Computed values

PBEsol+DMFT at 600 K with a fixed double counting run on Magnéli phase V4O7, double counting: fixed, bands: pbesol, kelvin: 600 finished: magnetic ions' share of the states at the poorer edge of the gap by DMFT, taken as 0 if there is no gap or a wide band sets it = 0.00 %
DFT-r2SCAN run on hexagonal MnIr3 in P63/mmc, #194 finished: volume = 14 Å³ per atom
DFT-r2SCAN run on hexagonal HfMo2 in P63/mmc, #194 finished: magnetic moment = 0.0 μB per atom
DFT-r2SCAN run on hexagonal Ti2CAs in P63/mmc, #194, spin polarisation off finished: theoretical band gap = 0.0 eV
DFT-r2SCAN run on orthorhombic TbAgGa2 (112) in Cmcm, #63 finished: surface energy = 1.1 J/m²
DFT-r2SCAN run on A15 Nb3Ge (221) finished: work function = 3.8 eV
DFT-HSE06 run on LiPbCl3 in R3c finished: theoretical band gap = 5.0 eV
DFT-r2SCAN run on loellingite FeAs2 finished: density = 7.59 g/cm³, energy above competing phases = -43 meV/atom, cohesive energy = 3.60 eV/atom; vs measured: density 7.4 g/cm³ (loellingite)
DFT-r2SCAN run on orthorhombic Sc4SbS3 in Cmmm, #65 finished: volume = 20 Å³ per atom
DFT-r2SCAN run on orthorhombic NiMn2S4 in Imma, #74 finished: volume = 18 Å³ per atom
DFT-r2SCAN run on trigonal Fe2Co3Al (11-20) in P-3m1, #164 finished: surface energy = 2.6 J/m²
DFT-r2SCAN run on trigonal Ti6O (0001) in P-31c, #163 finished: surface energy = 2.1 J/m²
DFT-r2SCAN run on orthorhombic Zr2CuGeSi3 (101) in Cmcm, #63 finished: work function = 4.2 eV
the RPA on a reaction (on r2SCAN's orbitals) run on CuAu-I Ga0.5Al0.5As, reaction: release_As finished: energy to give off solid As by the RPA = 0.84 eV per As atom
revTPSS run on orthorhombic YAlSi in Cmcm, #63 finished: formation energy = -0.7 eV per atom
r2SCAN+U run on monoclinic TiV3O9 in C2/m, #12 finished: bulk modulus = 133 GPa
DFT-r2SCAN run on Sc2MoO6 in P42/mnm finished: shear modulus = 89 GPa, Young's modulus = 233 GPa
MS2 run on orthorhombic Sr3Au8 in Immm, #71 finished: volume = 23 Å³ per atom
r2SCAN, at 300 K with vibrations run on WFe2 in P63/mmc finished: volume at 300 K with vibrations by r2SCAN = 12.97 Å³ per atom
phonons alone in r2SCAN, at 300 K run on orthorhombic Zr2TiN in Immm, #71 finished: mean free path of electrons at 300 K in r2SCAN = 5.0 nm
r2SCAN+rVV10 run on orthorhombic Ca2SnS4 (210) in Pnma, #62 finished: surface energy = 0.7 J/m²
DFT-PBEsol run on orthorhombic Zr3Cu4Ge4 in Immm, #71 finished: magnetic moment = 0.0 μB per atom
DFT-r2SCAN run on orthorhombic MgSeO3 in Pnma, #62 finished: bulk modulus = 94 GPa
r2SCAN+D4 run on monoclinic C6H8O2N3Cl in P21/c, #14 finished: magnetic moment = 0.0 μB per atom